Computed values

Compound & Case & Theory & Remark & Result \\
\hline
amorphous HfO2 with 6.7 OH per nm², carrying the product of O-H* + RuCpEt(CO)2 → O-RuEt(CO)2* + CpH & reaction RuEt(CO)2* + H2 → RuH(CO)2* + C2H6, 1.19 nm² supercell, gas pressure 10 Pa & transition-state theory on ωB97M-V//r2SCAN+rVV10 & not checked against measurements; one patch of a glass that a learned potential made; the precursor's own reaction is doubtful & log10 of net reaction events per site per second at 150 °C, disregarding competing reactions -1.8; log10 of net reaction events per site per second at 250 °C, disregarding competing reactions -0.9; log10 of net reaction events per site per second at 350 °C, disregarding competing reactions -0.3; log10 of net reaction events per site per second at 450 °C, disregarding competing reactions 0.2 \\
(101) face of α-cristobalite (SiO2) bearing 4.9 OCH3 groups per square nanometer & reaction OMe* + MoOCl4 → Cl* + MoOCl3(OMe), 1.63 nm² supercell, gas pressure 10 Pa & transition-state theory on optB88-vdW//r2SCAN+rVV10 & r2SCAN+rVV10 missed its lab check on sticking probabilities & log10 of net reaction events per site per second at 150 °C, disregarding competing reactions -9.0; log10 of net reaction events per site per second at 250 °C, disregarding competing reactions -7.6; log10 of net reaction events per site per second at 350 °C, disregarding competing reactions -6.6; log10 of net reaction events per site per second at 450 °C, disregarding competing reactions -5.9 \\
bare TiN(100) & reaction MoCl5 → MoCl4* + Cl* at a full inhibitor layer of methanesulfonic acid (bound by MeSO3H → CH3SO3* + ½ H2; 5.6 per nm²), 1.78 nm² cell, gas at 10 Pa & transition-state theory on rev-vdW-DF2//r2SCAN+rVV10 & not checked against measurements; from a constrained structure, not a true saddle; the adsorbed precursor is ionized, so this holds only at about one per cell; the final products' energy is unknown; with estimated vibrations & log10 of net reaction events per site per second at 250 °C, disregarding competing reactions -39.2; log10 of net reaction events per site per second at 400 °C, disregarding competing reactions -30.9; log10 of net reaction events per site per second at 550 °C, disregarding competing reactions -25.7 \\